First-principles data

formula, system, functional, "core-level Cu 2p3/2 binding energy (from the Fermi level, calibrated to one measured line) [eV]", core-level Cu 2p3/2 binding-energy shift (relative to the substrate's own line) [eV]
"Cu(100), with half a layer of Cl in fourfold hollows (c(2×2))", surface Cu atom (bonded to 2 Cl and 8 Cu; 1.7 Å below the surface's top heavy atom; one of 16 alike), RPBE ΔSCF on r2SCAN+rVV10 geometries, 932.45, -0.36